## Zr3Ti2Sn4 (P63/mcm)
a learned potential, quasi-harmonic to first order, on a structure that the potential relaxed and DFT didn't results
MLIP-predicted c-axis CTE at room temperature: 9.7 ppm/K

## hexagonal LiMgGa (P63/mmc)
r²SCAN results
net spin moment: 0.00 μ_B/atom

## WMo2Se4S2 (P3m1)
HSE results
theoretical direct gap Eg^dir: 1.34 eV

## rhombohedral ordered ScCrSe1.5S1.5 (R3)
r2SCAN+rVV10 results
DOS effective mass of electrons mde: 2.17 m_e
effective electron mass mn* in the direction of lowest mass: 0.98 m_e
m*e along the heaviest axis: 1.24 m_e
interband spacing to the next-higher band at the electron band edge: 0.56 eV
m*_DOS,h: 0.72 m_e
hole effective mass in the lightest direction: 0.89 m_e

## trigonal CsAl(SeO4)2 (P-3)
r²SCAN results
cell volume per atom: 16.0 Å3/atom

## orthorhombic CaZn2 (Imma)
GGA-PBEsol results
ρ(300 K): 20.6 μΩ cm

## triclinic KTaSiS5 (P1)
r2SCAN+rVV10 results
remark: without LO-TO splitting
highest Γ-point phonon frequency: 571 1/cm

## monoclinic NaLi2Br3 (Cc)
r²SCAN results
E_f: -1.73 eV atom⁻¹